Simulation summary

[DFT (r2SCAN)] Zr2SnP in R3m: resistivity times mean free path along worst axis = 26.3 ×10⁻¹⁶ Ω m²
[DFT (r2SCAN)] Fe2VAl in P4/mmm: resistivity times mean free path along worst axis = 72.6 ×10⁻¹⁶ Ω m²
[DFT (r2SCAN)] ScCo2RuB in P4/mmm: resistivity times mean free path along worst axis = 25.1 ×10⁻¹⁶ Ω m², spin polarisation of current = -13 %
[DFT (r2SCAN)] CaMgAuGa in Cmc2_1: resistivity times mean free path along worst axis = 23.5 ×10⁻¹⁶ Ω m²
[DFT (r2SCAN)] Sc2PtGa3 in Pmm2: resistivity times mean free path along worst axis = 34.3 ×10⁻¹⁶ Ω m²
[DFT (r2SCAN)] ScMg2Ag in Cmcm: resistivity times mean free path along worst axis = 16.4 ×10⁻¹⁶ Ω m²
[DFT (r2SCAN)] YCoSi3 in I4mm: resistivity times mean free path along worst axis = 19.1 ×10⁻¹⁶ Ω m²
[r2SCAN+rVV10] ordered Na0.8Li0.2Bi in P4/mmm: resistivity times mean free path along worst axis = 63.7 ×10⁻¹⁶ Ω m²
[DFT (r2SCAN)] Mo11Cr5 in Pm: resistivity times mean free path along worst axis = 18.4 ×10⁻¹⁶ Ω m², spin polarisation of current = 12 %
[DFT (r2SCAN)] Zr2TaPd in P4/mmm: resistivity times mean free path along worst axis = 13.6 ×10⁻¹⁶ Ω m²
[DFT (r2SCAN)] Y10Al3Sb3 in P-62m: resistivity times mean free path along worst axis = 57.8 ×10⁻¹⁶ Ω m², spin polarisation of current = 3 %
[DFT (r2SCAN)] EuYNi2Ge4 in Amm2: resistivity times mean free path along worst axis = 25.1 ×10⁻¹⁶ Ω m²